DFT results

According to r2SCAN shifted to the HSE06 gap with spin–orbit coupling, monoclinic Na3Th2NpN6 in C2/m has a refractive index along c* at a wavelength of 589 nm of 2.44, a refractive index along the a axis at 589 nm of 3.05 and a refractive index nb at 589 nm of 3.09.

According to r2SCAN+rVV10 shifted to the HSE06 gap, orthorhombic NpI3Br in Cmcm has a refractive index along the a axis at 589 nm of 2.45, a refractive index nb at 589 nm of 2.79 and a RI at 589 nm (along c) of 2.27.

At the r2SCAN+rVV10 shifted to the HSE06 gap level, monoclinic C17H13N3OS in P2_1/m shows a refractive index nb at 589 nm of 1.57, a n (λ = 589 nm, E at 19° to a) of 2.21 and a refractive index at 31° from [001] at a wavelength of 589 nm of 2.29.

According to r2SCAN+U shifted to the HSE06 gap, orthorhombic Ag2NiScF7 in Imm2 has a refractive index along the a axis at 589 nm of 1.61, a refractive index nb at 589 nm of 1.60 and a RI at 589 nm (along c) of 1.60.

At the r2SCAN shifted to the HSE06 gap level, monoclinic Rb3LaAc2O6 in C2/m shows a refractive index along c* at a wavelength of 589 nm of 1.82, a refractive index along the a axis at 589 nm of 1.90 and a refractive index nb at 589 nm of 1.90.

According to r2SCAN+rVV10 shifted to the HSE06 gap, trigonal KDyMgBr6 in P-31c has a no(589 nm) of 1.81 and a RI at 589 nm (along c) of 1.78.

According to r2SCAN+U+rVV10 shifted to the HSE06 gap, monoclinic Na2MnBr6 in P2_1/c has a refractive index at 11° from [001] at a wavelength of 589 nm of 1.56, a refractive index nb at 589 nm of 1.75 and a n (λ = 589 nm, E at 23° to a) of 1.89.

At the r2SCAN shifted to the HSE06 gap level, tetragonal Cs2SrV4O12 in P4/mmm shows a no(589 nm) of 1.86 and a RI at 589 nm (along c) of 1.98.